DFT results

[HSE06 hybrid DFT] Co₂AuAgSn₄ (P2/m, No. 10), neutral silver monovacancy, periodic cell with 32 atoms: density of states N(E) averaged over approximately E_F ± 0.4 eV = 0.450 states/eV per atom
[optPBE-vdW] YV₂Al₄ (I4/mmm, No. 139): density of states N(E) averaged over approximately E_F ± 0.4 eV = 0.752 states/eV per atom